Computed values

Within ωB97M-V/SMD//B3LYP-D4, the first intermediate in the aqueous cleavage of the Si-Si bond of Si(SiH3)(OH)F-SiH3 (a cluster model of silicon) by OH⁻ (3 further explicit waters, etchant at 1 mol/L, associative path; at this point: adduct) is found to have a Wiberg bond index of the Si–Si bond to the leaving group of 0.90, an IAO charge on the central Si atom of 1.15 e and a leaving-silicon IAO charge of 0.29 e.

Within ωB97M-V/SMD//B3LYP-D4, the first transition state in the aqueous oxidation of the Si-Si bond of Si(OH)-Si at a corner of a ten-atom cage cut from silicon and capped with H, as on a (111) face (a cluster model of silicon) by HO2⁻ (3 further explicit waters, etchant at 1 mol/L, multistep oxidation; at this point: Si-O forms) is found to have a Wiberg bond index of the Si–Si bond to the leaving group of 0.85, an IAO charge on the central Si atom of 0.62 e, a leaving-silicon IAO charge of 0.11 e and a Wiberg index of the developing Si···O bond of 0.15.

the first transition state in the aqueous cleavage of the Si-Si bond of Si(SiH3)(OH)2-SiH3 (a cluster model of silicon) by water (helped by HF) (3 further explicit waters, etchant at 1 mol/L, direct path with no adduct; at this point: Si-O forms, Si-Si breaks and H transfer) was studied in ωB97M-V/SMD//B3LYP-D4, where its Wiberg bond index of the Si–Si bond to the leaving group equals 0.27, its IAO charge on the central Si atom equals 1.43 e, its leaving-silicon IAO charge equals -0.21 e and its Wiberg index of the developing Si···O bond equals 0.63.

the transition state in the aqueous cleavage of the Si-Si bond of Si(SiH3)2(OH)-SiH3 (a cluster model of silicon) by water (2 further explicit waters, in pure water, direct path with no adduct; at this point: Si-O forms, Si-Si breaks and 4 H transfers) was studied in ωB97M-V/SMD//B3LYP-D4, where its Wiberg bond index of the Si–Si bond to the leaving group equals 0.05, its IAO charge on the central Si atom equals 1.04 e, its leaving-silicon IAO charge equals -0.28 e and its Wiberg index of the developing Si···O bond equals 0.72.

Within ωB97M-V/SMD//B3LYP-D4, the second transition state in the aqueous oxidation of the Si-Si bond of SiH2(OH)-SiH2BH3⁻ (a cluster model of boron-doped silicon) by peracetic acid (3 further explicit waters, etchant at 1 mol/L, multistep oxidation; at this point: 2 Si-O bonds form, Si-Si breaks and O-O breaks) is found to have a Wiberg bond index of the Si–Si bond to the leaving group of 0.75, an IAO charge on the central Si atom of 0.87 e, a leaving-silicon IAO charge of 0.38 e and a Wiberg index of the developing Si···O bond of 0.07.

the first transition state in the aqueous cleavage of the Si-Si bond of SiH2(OH)-SiH2PH2 (a cluster model of phosphorus-doped silicon) by OH⁻ (3 further explicit waters, etchant at 1 mol/L, associative path; at this point: Si-O forms and 2 H transfers) was studied in ωB97M-V/SMD//B3LYP-D4, where its Wiberg bond index of the Si–Si bond to the leaving group equals 0.93, its IAO charge on the central Si atom equals 0.88 e, its leaving-silicon IAO charge equals 0.33 e and its Wiberg index of the developing Si···O bond equals 0.18.

SiH(OH)2–SiH3 in an aqueous environment (starting species, no attack yet on the dash-marked bond) was studied in ωB97M-V/SMD//B3LYP-D4, where its Wiberg bond index of the Si–Si bond to the leaving group equals 0.96, its IAO charge on the central Si atom equals 1.24 e, its leaving-silicon IAO charge equals 0.35 e, its E(HOMO) equals -10.141 eV and its lowest virtual orbital energy εL (possibly a diffuse state) equals 0.832 eV.

Within ωB97M-V/SMD//B3LYP-D4, the first intermediate in the aqueous cleavage of the Si-Si bond of Si(OH)3-SiH3 (a cluster model of silicon) by OH⁻ (3 further explicit waters, etchant at 1 mol/L, associative path; at this point: adduct) is found to have a Wiberg bond index of the Si–Si bond to the leaving group of 0.84, an IAO charge on the central Si atom of 1.54 e and a leaving-silicon IAO charge of 0.23 e.

the first transition state in the aqueous cleavage of the Si-Si bond of Si(SiH3)2(OH)-SiH3 (a cluster model of silicon) by HF (3 further explicit waters, etchant at 1 mol/L, associative path; at this point: Si-F forms and 2 H transfers) was studied in ωB97M-V/SMD//B3LYP-D4, where its Wiberg bond index of the Si–Si bond to the leaving group equals 0.88, its IAO charge on the central Si atom equals 0.63 e, its leaving-silicon IAO charge equals 0.26 e and its Wiberg index of the developing Si···F bond equals 0.20.

Within ωB97M-V/SMD//B3LYP-D4, the second transition state in the aqueous oxidation of the Si-Si bond of Si(SiH3)(OH)2-SiH3 (a cluster model of silicon) by H2O2 with F⁻ (3 further explicit waters, etchant at 1 mol/L, its parts already together, multistep oxidation; at this point: Si-O forms, Si-Si breaks, O-O breaks and 2 H transfers) is found to have a Wiberg bond index of the Si–Si bond to the leaving group of 0.66, an IAO charge on the central Si atom of 1.24 e and a leaving-silicon IAO charge of 0.24 e.

Within ωB97M-V/SMD//B3LYP-D4, the first transition state in the aqueous cleavage of the Si-Si bond of SiH2(OH)-SiH2SiH3 (a cluster model of silicon) by water (3 further explicit waters, in pure water, direct path with no adduct; at this point: Si-O forms, Si-Si breaks and H transfer) is found to have a Wiberg bond index of the Si–Si bond to the leaving group of 0.28, an IAO charge on the central Si atom of 1.27 e, a leaving-silicon IAO charge of -0.30 e and a Wiberg index of the developing Si···O bond of 0.64.

Within ωB97M-V/SMD//B3LYP-D4, the first transition state in the aqueous cleavage of the Si-Si bond of SiH2(OH)-SiH2PH2 (a cluster model of phosphorus-doped silicon) by HF2⁻ (3 further explicit waters, etchant at 1 mol/L, associative path; at this point: Si-F forms and 2 H transfers) is found to have a Wiberg bond index of the Si–Si bond to the leaving group of 0.94, an IAO charge on the central Si atom of 0.90 e, a leaving-silicon IAO charge of 0.33 e and a Wiberg index of the developing Si···F bond of 0.16.

the intermediate in the aqueous oxidation of the Si-Si bond of Si(GeH3)2(OH)-SiH3 (a cluster model of SiGe) by H2O2 (3 further explicit waters, etchant at 1 mol/L, multistep oxidation; at this point: adduct) was studied in ωB97M-V/SMD//B3LYP-D4, where its Wiberg bond index of the Si–Si bond to the leaving group equals 0.93, its IAO charge on the central Si atom equals 0.77 e and its leaving-silicon IAO charge equals 0.33 e.

the intermediate in the aqueous oxidation of the Si-Si bond of SiH2(OH)-SiH2SiH3 (a cluster model of silicon) by peracetic acid (3 further explicit waters, etchant at 1 mol/L, multistep oxidation; at this point: adduct) was studied in ωB97M-V/SMD//B3LYP-D4, where its Wiberg bond index of the Si–Si bond to the leaving group equals 0.94, its IAO charge on the central Si atom equals 0.89 e and its leaving-silicon IAO charge equals 0.15 e.

the first transition state in the aqueous cleavage of the Si-Si bond of SiH2(OH)-Si(SiH3)3 (a cluster model of silicon) by OH⁻ (3 further explicit waters, etchant at 1 mol/L, associative path; at this point: Si-O forms) was studied in ωB97M-V/SMD//B3LYP-D4, where its Wiberg bond index of the Si–Si bond to the leaving group equals 0.92, its IAO charge on the central Si atom equals 0.92 e, its leaving-silicon IAO charge equals -0.23 e and its Wiberg index of the developing Si···O bond equals 0.06.

Within ωB97M-V/SMD//B3LYP-D4, the second transition state in the aqueous cleavage of the Si-Si bond of Si(GeH3)2(OH)-SiH3 (a cluster model of SiGe) by F⁻ (3 further explicit waters, etchant at 1 mol/L, associative path; at this point: Si-Si breaks) is found to have a Wiberg bond index of the Si–Si bond to the leaving group of 0.07, an IAO charge on the central Si atom of 1.16 e and a leaving-silicon IAO charge of -0.28 e.

Within ωB97M-V/SMD//B3LYP-D4, the first transition state in the aqueous oxidation of the Si-Si bond of SiF-Si at a corner of a ten-atom cage cut from silicon and capped with H, as on a (111) face (a cluster model of silicon) by H2O2 (3 further explicit waters, etchant at 1 mol/L, multistep oxidation; at this point: Si-O forms and H transfer) is found to have a Wiberg bond index of the Si–Si bond to the leaving group of 0.93, an IAO charge on the central Si atom of 0.74 e, a leaving-silicon IAO charge of 0.18 e and a Wiberg index of the developing Si···O bond of 0.32.

the first transition state in the aqueous oxidation of the Si-Si bond of Si(OH)3-SiH3 (a cluster model of silicon) by H2O2 with H3O⁺ (3 further explicit waters, etchant at 1 mol/L, its parts already together, multistep oxidation; at this point: Si-O forms and 2 H transfers) was studied in ωB97M-V/SMD//B3LYP-D4, where its Wiberg bond index of the Si–Si bond to the leaving group equals 0.89, its IAO charge on the central Si atom equals 1.51 e, its leaving-silicon IAO charge equals 0.28 e and its Wiberg index of the developing Si···O bond equals 0.39.

the first transition state in the aqueous cleavage of the Si-Si bond of Si(SiH3)2(OH)-SiH3 (a cluster model of silicon) by two HF (3 further explicit waters, etchant at 1 mol/L, its parts already together, associative path; at this point: Si-F forms and 3 H transfers) was studied in ωB97M-V/SMD//B3LYP-D4, where its Wiberg bond index of the Si–Si bond to the leaving group equals 0.88, its IAO charge on the central Si atom equals 0.64 e, its leaving-silicon IAO charge equals 0.23 e and its Wiberg index of the developing Si···F bond equals 0.21.

the intermediate in the aqueous cleavage of the Si-Si bond of Si(SiH3)(OH)2-SiH3 (a cluster model of silicon) by water (helped by NH3) (3 further explicit waters, etchant at 1 mol/L, associative path; at this point: adduct) was studied in ωB97M-V/SMD//B3LYP-D4, where its Wiberg bond index of the Si–Si bond to the leaving group equals 0.89, its IAO charge on the central Si atom equals 1.11 e and its leaving-silicon IAO charge equals 0.28 e.